Simulation summary

1. Cs2KAu3C6 (C2/m): r²SCAN m_h* (harmonic average over directions) 0.699 m_e, ΔH_mix relative to CsAuC2 (P4/mmm) and KAuC2 (P4/mmm) 10.58 meV/atom
2. Ag2Al2SeS3 (C2): r²SCAN incompressibility 67 GPa
3. Ta10Ga6C (No. 162), neutral Ta vacancy (V(Ta)) (site 2 of 3), 34 atoms per supercell: MGGAC D(E) averaged from about 0.4 eV below to about 0.4 eV above E_F 0.427 states/eV per atom
4. YNiIn (No. 157), Sc at the Y position (Sc(Y)), 1 out of 9: r²SCAN substitutional energy 0.2 eV
5. ordered Zr0.75Ti0.25Te2, two-dimensional structure: vdW-DF2 calculated energy gap between occupied and unoccupied states 0.000 eV
6. NbSn2S6, neutral S-on-Sn antisite defect (S(Sn)) in a sheet, 27 atoms per supercell: HSE (remark: doubtful) E_vac − E_F 5.7 eV
7. (101) Ti4NiGe3 surface (No. 140), 11.0 Å thick film: HSE (remark: doubtful) E_vac − E_F 4.0 eV
8. (001) trirutile NiTa2O6 surface, 4.5 Å thick film: GGA-PBEsol largest single-site spin moment (m_max) 1.374 μ_B